Computed values

According to r²SCAN+rVV10, CsInSe₃Yb in Cmcm, no. 63 has a mean Cs Bader volume of 38.9 Å3, a mean Yb Bader volume of 16.7 Å3, a mean In Bader volume of 20.2 Å3 and a mean Se Bader volume of 39.0 Å3.
According to r2SCAN, ordered Mg₀.₅Cd₀.₅In₂S₄ in R3m, no. 160 has a mean Mg Bader volume of 5.7 Å3, a mean Cd Bader volume of 20.6 Å3, a mean In Bader volume of 16.3 Å3 and a mean S Bader volume of 28.4 Å3.
According to r2SCAN, Li₂P₂Se₆ in C2/m, no. 12 has a mean Li Bader volume of 4.3 Å3, a mean P Bader volume of 15.2 Å3 and a mean Se Bader volume of 33.8 Å3.
According to r²SCAN+U, BaNpO₃ in Pm-3m, no. 221 has a mean Ba Bader volume of 25.6 Å3, a mean Np Bader volume of 15.8 Å3 and a mean O Bader volume of 15.4 Å3.
At the r2SCAN level, NiPd₉Zn₂ in P4/mmm, no. 123 shows a mean Ni Bader volume of 11.1 Å3, a mean Pd Bader volume of 15.4 Å3 and a mean Zn Bader volume of 11.2 Å3.
According to r2SCAN, CuIn₃Ti₁₂ in P4/mmm, no. 123 has a mean Ti Bader volume of 15.0 Å3, a mean Cu Bader volume of 21.6 Å3 and a mean In Bader volume of 27.8 Å3.
According to r²SCAN+rVV10, Rb2Na2HgAs2 in R-3m has a mean Rb Bader volume of 31.4 Å3, a mean Na Bader volume of 13.0 Å3, a mean Hg Bader volume of 48.7 Å3 and a mean As Bader volume of 51.4 Å3.
At the r²SCAN+rVV10 level, ordered Ge₀.₅Si₀.₅F₃ in Fmmm, no. 69 shows a mean Ge Bader volume of 16.0 Å3, a mean Si Bader volume of 2.3 Å3 and a mean F Bader volume of 14.8 Å3.